Calculated properties

MgZnTi2O6 (R3)
functional: r2SCAN meta-GGA
remark: signs depend on the cell's orientation
electronic contribution to the Pockels coefficient r33: -0.42 pm/V
electronic contribution to the Pockels coefficient r11: -0.35 pm/V
electronic contribution to the Pockels coefficient r41: 0.00 pm/V
electronic contribution to the Pockels coefficient r13: -0.12 pm/V
electronic contribution to the Pockels coefficient r22: 0.22 pm/V
electronic contribution to the Pockels coefficient r51: -0.15 pm/V

orthorhombic Ba2ZnF6 (#64), mobile holes (h⁺)
functional: r2SCAN + spin-orbit coupling
remark: The holes are so heavy that they may hop rather than move in bands, which the calculation assumes
Seebeck coefficient α for a doping density of 1e+18/cm³ at 900 K: 846 uV/K
Seebeck coefficient α for a doping density of 1e+19/cm³ at 900 K: 648 uV/K
Seebeck coefficient α for a doping density of 1e+20/cm³ at 900 K: 449 uV/K
Seebeck coefficient α for a doping density of 1e+21/cm³ at 900 K: 248 uV/K